First-principles data

With PBEsol+D3, we obtain for a (010) slab of InGaAlAs₃ (space group Imm2, #44) (8.2 Å thick) an electron affinity (EA) of 4.10 eV. With DFT (PBEsol), we obtain for a (110) slab of SnGeSSe (space group Pmc2₁, #26) (5.8 Å thick) an electron affinity (EA) of 3.62 eV. With HSE06 hybrid DFT, we obtain for a (112̄0) slab of Cd₃S₂Se (space group P3m1, #156) (8.5 Å thick) an electron affinity (EA) of 4.02 eV. With PBE+D3(BJ), we obtain for a 2D slab of Sb₂Se₂Te (space group R3m, #160) (1 layer thick) (remark: doubtful) an electron affinity (EA) of 4.67 eV. Calculations on a (112̄0) slab of HgSiN₂ (space group P3m1, #156) (6.3 Å thick) with DFT-LDA (remark: doubtful: the cells may differ in a second way, such as a distortion that only some of them made, so their differences needn't come from the stated change) yield an electron affinity (EA) of 3.42 eV. With r2SCAN meta-GGA, we obtain for a (0001) slab of ilmenite-type LiNbO₃ (space group R3̄, #148) (4.7 Å thick) an electron affinity (EA) of 2.37 eV. Experimentally, LiNbO3 (R3c) has an electron affinity of 1.5 eV. With RPBE, we obtain for a (112̄0) slab of CdHgS₂ (space group P3m1, #156) (6.3 Å thick) an electron affinity (EA) of 4.22 eV. With HSE06 hybrid DFT, we obtain for a (100) slab of Si₃Ge₂Sn (space group Imm2, #44) (hydrogen-terminated film, 8.0 Å thick) an electron affinity (EA) of 3.24 eV. With DFT (PBE), we obtain for a (110) slab of C (space group Fd3̄m, #227) (hydrogen-terminated film, 5.0 Å thick) an electron affinity (EA) of 1.18 eV. Calculations on a (112̄0) slab of AgInAsI (space group R3m, #160) (8.6 Å thick) with DFT-LDA yield an electron affinity (EA) of 4.26 eV. With HSE06@PBE, we obtain for a (010) slab of SiO₂ (space group Cc, #9) (4.4 Å thick) an electron affinity (EA) of 2.27 eV. In experiments on SiO2 (phase not stated), the electron affinity is 0.9 eV. Calculations on a (001) slab of alpha-Ge (hydrogen-terminated film, 5.7 Å thick) with MS2 yield an electron affinity (EA) of 3.08 eV. Calculations on a (001) slab of orthorhombic BaF₂ (16.0 Å thick) with DFT (PBE) yield an electron affinity (EA) of 0.95 eV. Calculations on a 2D slab of Pb₅SnO₆ (space group Pm, #6) (2-layer) with rVV10 (remark: doubtful) yield an electron affinity (EA) of 2.40 eV. With r2SCAN meta-GGA, we obtain for a (100) slab of HgLiTe (space group Pnma, #62) (7.8 Å thick) an electron affinity (EA) of 3.98 eV. With revPBE+D3(BJ), we obtain for the (001) surface of cubic Na3SbSe4 (space group I-43m) (14.8 Å film) an electron affinity (EA) of 4.59 eV. Calculations on a sheet of Ga2SeS (space group R3m) (3 layers) with HSE06@PBE (remark: doubtful) yield an electron affinity (EA) of 3.51 eV. Calculations on a 2D slab of 3R-GaSe (1 layer thick) with PBE+D4 yield an electron affinity (EA) of 3.82 eV. In the lab, GaSe (phase not stated) shows an electron affinity of 3.35 eV. With DFT (PBE), we obtain for a (010) slab of ScGaN₂ (space group Pmc2₁, #26) (5.9 Å thick) an electron affinity (EA) of 2.23 eV. With DFT (PBEsol), we obtain for a (0001) film of Ba3GaN3 (about 8 Å thick (on the ordered crystal's own axes), with Al for the outermost Ga) an electron affinity (EA) of 2.31 eV. With LDA+U, we obtain for a (001) slab of rutile-type VF₂ (4.9 Å thick) an electron affinity (EA) of 2.59 eV. Calculations on the (11-20) surface of Al2PAs (space group R3m) (17.9 Å film) with DFT (PBEsol) yield an electron affinity (EA) of 4.51 eV. Calculations on a 2D slab of Al₂Ga₂TeSeS₂ with SCAN (remark: doubtful) yield an electron affinity (EA) of 4.01 eV. With DFT (PBE), we obtain for a sheet of BN an electron affinity (EA) of 1.14 eV. Calculations on a 2D slab of MoS₂ (at an in-plane biaxial strain of -2.4%) with DFT (PBEsol) yield an electron affinity (EA) of 4.08 eV. With PBE+D3(BJ), we obtain for a (100) slab of PbFCl-type LaOCl (10.3 Å thick) an electron affinity (EA) of 1.57 eV. With DFT (PBEsol), we obtain for a 2D slab of Sn₂S₃Se an electron affinity (EA) of 5.28 eV. With DFT (PBEsol), we obtain for a 2D slab of Sn₃S₂O₄ an electron affinity (EA) of 4.69 eV. Calculations on a (112̄0) slab of InAlNSb (space group R3m, #160) (7.9 Å thick) with DFT (PBE) yield an electron affinity (EA) of 4.49 eV. Calculations on a 2D slab of GaSBr with HSE06 hybrid DFT yield an electron affinity (EA) of 4.55 eV. Calculations on a (0001) slab of ScInO₃ (space group R3̄, #148) (4.8 Å thick) with DFT (PBE) yield an electron affinity (EA) of 3.27 eV. With r2SCAN meta-GGA, we obtain for a (001) slab of α-PbF₂ (space group Pnma, #62) (15.3 Å thick) an electron affinity (EA) of 1.67 eV.